Computed values

Formula, System, Theory, Remark, Result
bare TiN(100), "tricarbonyl(trimethylenemethane)ruthenium adsorbed on a full inhibitor layer of (dimethylamino)dimethyl(octyl)silane (bound by SiMe2(nOct)(NMe2) → SiC12H28N* + ½ H2; 1.1 per nm²), 1.78 nm² cell", r2SCAN+rVV10, not checked against measurements, energy change on adsorption of the intact molecule (negative if bound) -0.58 eV
Cu(111) (clean surface), "reaction Co(CO)3(NO) → Co(CO)3* + NO* at a full inhibitor layer of butanethiol (bound by BuSH → C4H9S* + ½ H2; 6.1 per nm²), 1.48 nm² supercell", r2SCAN+rVV10, "not checked against measurements; from a constrained structure, not a true saddle; the inhibitors move aside, over an unknown barrier", "transition-state energy referenced to the reactants at infinite separation 2.77 eV; barrier height measured from the adsorbed state 3.09 eV; inhibitor-induced shift in transition-state energy (inhibited minus uninhibited surface, each at its best site) 3.53 eV"
"β-Si3N4(0001) with 6.0 OH and 6.0 NH per nm², carrying the product of O-H* + Ru(EtCp)(dmpd) → O-Ru(EtCp)* + Hdmpd", "H2 adsorbed, 1.50 nm² periodic slab, gas held at 10 Pa", transition-state theory on ωB97M-V//r2SCAN+rVV10, not checked against measurements; includes a rearrangement of the surface; the reference surface relaxed to a lower form; the slab has a lower form, "log10(equilibrium coverage) of the molecularly adsorbed species at 250 °C, as a fraction of sites and with reactions neglected -6.0"
amorphous HfO2 surface with an OH density of 6.7 nm⁻², "reaction SiH3Cl → SiH3* + Cl*, 1.19 nm² periodic slab, gas held at 10 Pa", transition-state theory on rev-vdW-DF2//r2SCAN+rVV10, "this method missed its lab check on sticking probabilities; a lower path may exist; an adduct forms first, over the path's highest saddle; one patch of a glass that a learned potential made", "log10[k(250 °C)/s⁻¹] for the adsorbed precursor state reacting 12.6; log10 of the site-normalised forward rate (s⁻¹) at 250 °C, reverse step neglected 2.7"